Calculated properties

barium tetrafluoroborate (C2/m); r2SCAN+rVV10; magnetization M: 0.00 μB per atom
KAgMg2F6 (I-42m); r2SCAN; magnetization M: 0.00 μB per atom
potassium metaphosphate (Pnma); r2SCAN; magnetization M: 0.00 μB per atom
rucklidgeite (PbBi2Te4) (R-3m); r2SCAN+rVV10; magnetization M: 0.00 μB per atom
ThIrC (P42/mmc); PBE; magnetization M: 0.00 μB per atom
Cs2CeS3 (Cmc21); r2SCAN+rVV10; magnetization M: 0.00 μB per atom
PdAu3Zn4 (Im-3m); r2SCAN; magnetization M: 0.00 μB per atom
RbTlSe (P21/m); r2SCAN+rVV10; magnetization M: 0.00 μB per atom
Hf3V2Si3C (P63/mcm); r2SCAN+rVV10 (remark: the magnetic order is undecided); magnetization M: 0.00 μB per atom
RbSm2CuSe4 (Cmcm); r2SCAN (remark: 4f moments left out); magnetization M: 0.00 μB per atom
V2OBr4 (C2/m); r2SCAN+U+rVV10 (remark: the magnetic order is undecided); magnetization M: 0.57 μB per atom
ZrCu2P2 (P-3m1); r2SCAN; magnetization M: 0.00 μB per atom
CsNa2MgP (P4/nmm); r2SCAN+rVV10; magnetization M: 0.00 μB per atom
BaPbW2O8 (P2); r2SCAN; magnetization M: 0.00 μB per atom
PtGa4Ge3Te6 (P-3m1); r2SCAN+rVV10; magnetization M: 0.00 μB per atom
La3PbH (Pm-3m); r2SCAN; magnetization M: 0.34 μB per atom
Na4Bi2Te (C2/m); r2SCAN+rVV10; magnetization M: 0.00 μB per atom
BaSrNH (P3m1); r2SCAN+rVV10; magnetization M: 0.00 μB per atom
Li5Ni3N3 (P-62m); r2SCAN+rVV10; magnetization M: 0.00 μB per atom
NaDyPb2 (Fm-3m); r2SCAN (remark: 4f moments left out); magnetization M: 0.00 μB per atom
Cs2PbSF2 (Pmn21); r2SCAN; magnetization M: 0.00 μB per atom
Cd3Br2F4 (R-3m); r2SCAN+D4; magnetization M: 0.00 μB per atom
Y4PdTl12 (Im-3m); r2SCAN; magnetization M: 0.00 μB per atom
LiCo4AlO8 (F-43m); r2SCAN; magnetization M: 0.00 μB per atom